Calculated properties

Q: What does HSE06 hybrid DFT give for AgTeO3 [P21/m]?
A: The magnetization M is 0.00 μB per atom.